Simulation summary

## the gas-phase dissociation AsHI → AsH + I
B2GP-PLYP-D3(BJ)//ωB97X-D3(BJ) results
remark: not checked against measurements
bond dissociation energy at 0 K: 2.04 eV

## the gas-phase dissociation SiH2=NH → SiH2N + H, parent molecule: silanimine
ωB97M-V//ωB97X-D3(BJ) results
remark: not checked against measurements
bond dissociation energy at 0 K: 4.63 eV

## gas-phase dissociation GaH2(NHMe) → GaH2 + NHMe
ωB97M-V//ωB97X-D3(BJ) results
remark: not checked against measurements
bond dissociation energy at 0 K: 3.65 eV

## splitting of GeCl(g) into atomic germanium and atomic chlorine
CCSD(T)//ωB97X-D3(BJ) results
remark: not checked against measurements; an atom's spin-orbit lowering may be too small
bond dissociation energy at 0 K: 3.97 eV